- Sc3Ni4As4 [Immm]: DFT (r2SCAN) energy of formation -0.95 eV/atom
- Sc2Mo [C2/m]: DFT (r2SCAN) net moment 0.00 μB/atom